Calculated properties

| formula | case | functional | remark | adsorption-induced change in cell dipole moment, positive with the positive end outward [e Å] | zero-point energy (ZPE) contribution to the adsorption energy [eV] | entropy change upon adsorption within the harmonic approximation, T = 250 °C, p = 1 bar [J/(mol K)] |
|---|---|---|---|---|---|---|
| amorphous HfO2 with 6.7 OH/nm² | dicarbonyl(cyclopentadienyl)cobalt adsorbed, 1.19 nm² cell | r2SCAN+rVV10 | one patch of a glass that a learned potential made | 0.24 | 0.04 | -189 |